DFT results

Calculations on an ordered monolayer of the alcohol C8H18O (R-OH → RO* + ½ H2, R = octyl) on (111) face of bare nickel (3.85 molecules per nm², 1 per cell) with optB88-vdW on rev-vdW-DF2 geometries (remark: not checked against measurements; uncertain by about 0.2 μB) yield an adsorbate-induced shift in the spin moment of the FM slab of 0.1 μB per molecule.